Computed values

r2SCAN predicts that the FeNi2Ge3 (120) surface (#62) has an E_surf of 1.55 J/m^2. r2SCAN predicts that the calcium orthosilicate (101) surface (#55) has an E_surf of 0.24 J/m^2. r2SCAN gives the La2RuN3 (110) surface (#71) an E_surf of 1.10 J/m^2. r2SCAN predicts that the (201) surface of LiTa3N4 (Pmma) has an E_surf of 2.10 J/m^2. r2SCAN predicts that the (10-17) surface of AgInS2 (R3m) has an E_surf of 0.37 J/m^2. r2SCAN predicts that the (10-17) surface of KBiMgIrO6 (R3) (remark: may be polar) has an E_surf of 0.93 J/m^2. r2SCAN predicts that the (11-22) surface of Mg2SiO4 (P-3m1) has an E_surf of 1.72 J/m^2. r²SCAN+rVV10 gives the VSI (401) surface (#12) an E_surf of 0.22 J/m^2. r²SCAN+rVV10 predicts that the (111) surface of cubic Cs3Sb (Fm-3m) (remark: may be polar) has an E_surf of 0.32 J/m^2. r2SCAN gives the Li4Be3O5 (110) surface (#5) an E_surf of 0.88 J/m^2. r2SCAN predicts that the gallium sesquioxide (101) surface (#70) has an E_surf of 0.73 J/m^2. r²SCAN+rVV10 predicts that the Cs9TaAs8I6 (211) surface (#75) (remark: perhaps lowered by a distortion) has an E_surf of 0.21 J/m^2. r2SCAN predicts that the Ga2TiO5 (011) surface (#63) has an E_surf of 0.85 J/m^2. r2SCAN gives the Zn2RhIr3S8 (111) surface (#215) (remark: may be polar) an E_surf of 1.17 J/m^2. r²SCAN+rVV10 gives the strontium monotelluride (001) surface (#129) an E_surf of 0.48 J/m^2. PBEsol gives the Ti3BO (120) surface (#62) an E_surf of 2.70 J/m^2. r²SCAN+U predicts that the (10-14) surface of Ni2FeSbO6 (R3) (remark: may be polar) has an E_surf of 1.56 J/m^2. r2SCAN gives the HfTi7 (10-12) surface (#187) an E_surf of 2.21 J/m^2. r2SCAN gives the VRuAs (211) surface (#216) (remark: may be polar) an E_surf of 2.00 J/m^2. r2SCAN predicts that the La2NiN2 (110) surface (#139) (non-spin-polarized) has an E_surf of 0.87 J/m^2. r2SCAN predicts that the (101) surface of Li2Tc4O9 (C2/c) has an E_surf of 1.51 J/m^2. PBEsol predicts that the (010) surface of Zr2Ir3Pt3 (Pmmm) has an E_surf of 2.88 J/m^2. r²SCAN+rVV10 gives the Hg3Cd4Te6I2 (201) surface (#8) an E_surf of 0.31 J/m^2. r2SCAN predicts that the (11-20) surface of TiNiSn (P63mc) (no spin) has an E_surf of 1.94 J/m^2.